Computed values

NbO<sub>4</sub>Sc (Pc)
functional: SevenNet-l3i5 (machine-learned potential)
shear modulus (Hill average): 49.48 GPa
Young's modulus (Hill average): 129.1 GPa
highest zone-centre vibration of the computed cell: 760.0 cm⁻¹

PbSSe<sub>2</sub>Zr (Cm)
functional: r2SCAN
remark: doubtful: the average over energy may be far from the value at the Fermi level itself, and can even change the other way
density of states within about 0.4 eV of the Fermi level: 0.197 states/eV per atom

ordered Ta<sub>0.6</sub>Nb<sub>0.4</sub>C (Immm), (010) slab, 4.4 Å film
functional: PBEsol
surface energy: 1.91 J/m²

GeNiPdSi (Pmc2<sub>1</sub>)
functional: LDA
formation energy: -0.51 eV per atom

Bi2Sb4Se3Te6 (C2/m), sheet, 2 layers
functional: r2SCAN
calculated smallest direct gap: 0.640 eV

ordered Sn<sub>0.25</sub>Si<sub>0.75</sub>O<sub>2</sub> (Cmmm), neutral Si vacancy (V<sub>Si</sub>) (site 2 of 2), 24-atom cell
functional: r2SCAN
remark: doubtful: the moment doesn't fit the electron count, so bands are partly filled on this k-mesh
net spin moment of the cell: 2.339 μB
largest spin moment on one atom: 0.641 μB

chalcopyrite CuInS<sub>2</sub>, (110) slab, 7.8 Å film
functional: PBE
electron affinity: 4.17 eV
measured: CuInS2 (chalcopyrite, I-42d): electron affinity 4.04 eV

zinc-blende GaSb (F-43m)
functional: r2SCAN
volume: 28.8 Å³ per atom